When the Mo/o-Hf0.5Zr0.5O2/Mo stack in short circuit ((001)-oriented Pca2_1 film, (110)-oriented metal) (8 cation planes thick, ordered alloy, bcc Mo strained to fit the film, abrupt single-domain model, polarization counted from cubic fluorite, with Ru in place of the metal of the electrode's first plane at its top interface) is calculated with PBEsol on r2SCAN+rVV10 geometries (remark: not checked against measurements; an electrode reconstructed), the Δ[(φn,top + φn,bottom)/2] between polarization states (up − down) is 0.45 eV and the energy difference between the two polarisation directions (upward minus downward) is -0.73 J m-2.
We ran RPBE on r2SCAN+rVV10 geometries on a wurtzite-type Al0.67Sc0.33N(0001) capacitor with Ti-terminated TiN(111) electrodes at zero bias (8 cation planes thick, ordered alloy with zigzag chains of the rarer cation, rock-salt TiN strained to fit the film, abrupt single-domain model, with 1/3 H added for each outermost cation at its top interface) (remark: not checked against measurements; the electrode is strained by up to 5.6%) and found that its Δ[(φn,top + φn,bottom)/2] between polarization states (up − down) is -0.17 eV and its energy difference between the two polarisation directions (upward minus downward) is -0.40 J m-2.
When a shorted FeCAP made of (001)-oriented Pca21 Hf0.5Zr0.5O2 and (100)-oriented, oxygen-terminated IrO2 electrodes (8 cation planes thick, ordered alloy, rutile IrO2 strained to fit the film, abrupt single-domain model, polarization counted from cubic fluorite, with 1/2 O removed and 1/2 F added for each outermost cation at its top interface) is calculated with TASK on r2SCAN+rVV10 geometries (remark: not checked against measurements; an electrode reconstructed), the Δ[(φn,top + φn,bottom)/2] between polarization states (up − down) is 0.60 eV.